DFT results

α-cristobalite SiO2(101) with 4.9 single silanols per nm², reaction O-SiMe2(NMe2)* + H2O → O-SiMe2(OH)* + HNMe2 (co-reactant's ligand exchange; following O-H* + SiMe2(NMe2)2 → O-SiMe2(NMe2)* + HNMe2; the grafted Si is bonded to one O of the surface), 1.63 nm² cell
functional: rev-vdW-DF2//r2SCAN+rVV10
remark: r2SCAN+rVV10 missed its lab check on barriers; a higher saddle may lie on the way
activation barrier (from the adsorbed state): 0.90 eV
transition-state energy (relative to the separated reactants): 0.20 eV
reverse barrier (from the adsorbed products): 0.55 eV

H-covered Si(001)-2×1, strained by −3.0% in its plane, reaction PH3(g) + H* → PH2* + H2(g) (exchange with a surface group; the two bonds swap partners) at a surface Si atom, 2.22 nm² cell
functional: ωB97M-V//r2SCAN+rVV10 with a CCSD(T) cluster correction
remark: not checked against measurements
activation barrier (from the adsorbed state): 2.52 eV
transition-state energy (relative to the separated reactants): 2.29 eV
reverse barrier (from the adsorbed products): 2.57 eV
overall barrier (largest rise from any state to a later one, desorption included): 2.52 eV